Computed values

With r²SCAN+SOC, we obtain for a neutral Sb-site vacancy (V_Sb) in orthorhombic In7As5Sb2 (#71) (28-atom simulation cell, with respect to the elemental phases) (remark: doubtful: it includes the strain energy of another functional's geometry) a formation energy of 0.1 eV.

With DFT-r2SCAN, we obtain for a neutral Ru antisite on the Sc site (Ru_Sc) (next to 1 Ga, 7 Ru and 6 Sc) in rhombohedral GaRu3Sc4 (#166) (32-atom simulation cell, with respect to the elemental phases) a formation energy of 2.3 eV.

With rev-vdW-DF2, we obtain for a neutral Te-site vacancy (V_Te) (next to 3 Hf) in a sheet of TiHf2Te6 (27-atom simulation cell, with respect to the elemental phases) (remark: doubtful: it includes the strain energy of another functional's geometry) a formation energy of 2.6 eV.

Calculations on a neutral Pd vacancy (site 1 of 5) in CrPd14Ag (P4/mmm) (32-atom cell, from the pure elements) with DFT-HSE06 (remark: doubtful: it includes the strain energy of another functional's geometry) yield a formation energy of 1.1 eV.

With r²SCAN+rVV10, we obtain for a neutral O interstitial in ScMnRh6 (Pmmm) (32-atom cell, from the pure elements) (remark: doubtful: it includes the strain energy of another functional's geometry) a formation energy of -1.6 eV.

Calculations on a neutral Y antisite on the Au site (Y_Au) (8-fold site) in tetragonal Au4RhY5 (#123) (40-atom simulation cell, with respect to the elemental phases) with SevenNet-l3i5 (machine-learned potential) yield a formation energy of 2.5 eV.

Calculations on neutral interstitial Hf (Hf_i) in hexagonal Hf2CSi (#194) (32-atom simulation cell, with respect to the elemental phases) with optB88-vdW (remark: doubtful: it includes the strain energy of another functional's geometry) yield a formation energy of 2.4 eV.

With DFT-HSE06, we obtain for a neutral Ru-site vacancy (V_Ru) (site 7 of 7) in monoclinic Co2Ru7Mo (#8) (30-atom simulation cell, with respect to the elemental phases) (remark: doubtful: it includes the strain energy of another functional's geometry) a formation energy of 2.5 eV.

Calculations on a neutral In antisite on the As site (In_As) (site 6 of 7) in triclinic Al2In5As7 (#1) (28-atom simulation cell, with respect to the elemental phases) with MACE-MPA-0 (machine-learned potential) yield a formation energy of 1.8 eV.

Calculations on a neutral Ru-site vacancy (V_Ru) (8-fold site) in orthorhombic Ru2TaTi (#65) (24-atom simulation cell, with respect to the elemental phases) with DFT-PBEsol yield a formation energy of 2.0 eV.

With DFT-r2SCAN, we obtain for a neutral H interstitial in W3VS5Se3 (P3m1) (36-atom cell, from the pure elements) (remark: doubtful: it includes the strain energy of another functional's geometry) a formation energy of 0.2 eV.

With DFT-r2SCAN, we obtain for neutral interstitial Sr (Sr_i) in orthorhombic Pb2SrF6 (#71) (36-atom simulation cell, with respect to the elemental phases) a formation energy of -1.0 eV.

With DFT-PBEsol, we obtain for a neutral Li-on-Nb antisite in Li5NbO5 (C2/c) (44-atom cell, from the pure elements) a formation energy of 12.2 eV.

With DFT-r2SCAN, we obtain for a neutral Ge-site vacancy (V_Ge) in tetragonal MnCuYGe2 (#119) (25-atom simulation cell, with respect to the elemental phases) a formation energy of 1.6 eV.

Calculations on a neutral Cu-site vacancy (V_Cu) in tetragonal CuSrGe (#129) (24-atom simulation cell, with respect to the elemental phases) with r²SCAN+SOC (remark: doubtful: it includes the strain energy of another functional's geometry) yield a formation energy of 0.8 eV.

With DFT-HSE06, we obtain for a neutral Hf-site vacancy (V_Hf) (site 2 of 2) in monoclinic Hf4MgS8 (#12) (26-atom simulation cell, with respect to the elemental phases) (remark: doubtful: it includes the strain energy of another functional's geometry) a formation energy of 2.8 eV.

Calculations on a neutral Pd-site vacancy (V_Pd) in tetragonal Pd2Nb3 (#139) (supercell of 25 atoms, under palladium-rich conditions) with r²SCAN+D3(BJ)-ATM yield a formation energy of 3.0 eV.

With DFT-r2SCAN, we obtain for a neutral As antisite on the P site (As_P) (site 1 of 2) in monoclinic Ga4PAs3 (#8) (32-atom simulation cell, with respect to the elemental phases) a formation energy of 0.1 eV.

With MACE-MPA-0 (machine-learned potential), we obtain for neutral interstitial Mo (Mo_i) in orthorhombic MoI3 (#59) (supercell of 32 atoms, under molybdenum-rich conditions) (remark: doubtful: it includes the strain energy of another functional's geometry) a formation energy of 2.1 eV.

Calculations on neutral interstitial N (N_i) in hexagonal TiZrCSe (#187) (32-atom simulation cell, with respect to the elemental phases) with BLYP (remark: doubtful: it includes the strain energy of another functional's geometry) yield a formation energy of 2.1 eV.

With DFT-PBEsol, we obtain for neutral interstitial O (O_i) in orthorhombic AgKCO3 (#54) (24-atom simulation cell, with respect to the elemental phases) a formation energy of 1.7 eV.

With DFT-r2SCAN, we obtain for a neutral Si-site vacancy (v_Si) (next to 2 Hf, 2 Si and 4 Ti) in triclinic VTi2HfSi8 (#1) (36-atom simulation cell, with respect to the elemental phases) a formation energy of 0.6 eV.

With DFT-PBEsol, we obtain for a neutral O-site vacancy (V_O) (2-fold site) in rhombohedral Ga2CaAs2O7 (#155) (36-atom simulation cell, with respect to the elemental phases) a formation energy of 3.1 eV.

With OFR2, we obtain for neutral interstitial Sn (Sn_i) in tetragonal SnZrBa2O6 (#123) (30-atom simulation cell, with respect to the elemental phases) (remark: doubtful: it includes the strain energy of another functional's geometry) a formation energy of 8.4 eV.